Simulation summary

Compound, Case, Method, Remark, Energy above the polar Pca2_1 film [meV per formula unit]
tetragonal P42/nmc ZrO2 with Sr substituting 3.12% of the cation sites and charge-compensating vacancies on 1.56% of the O sites, "clamped to the polar phase's (111) plane at -2% biaxial strain, in its own lowest orientation, one quasi-random Zr31SrO63 cell", PBEsol, the same calculation in r2SCAN+rVV10 missed its lab check; the tetragonal cell has distorted in this method, -7.5